r2SCAN meta-GGA run on rhombohedral Zn4AgAu3 (space group R-3m), +2.25% shear strain between [0001] and [11-20] (remark: without LO-TO splitting) finished: highest-frequency Γ mode without LO–TO splitting = 159 cm⁻¹
rVV10 run on monoclinic ordered SnPbS0.5TeSe0.5 (space group Pm) (remark: without LO-TO splitting) finished: highest-frequency Γ mode without LO–TO splitting = 237 cm⁻¹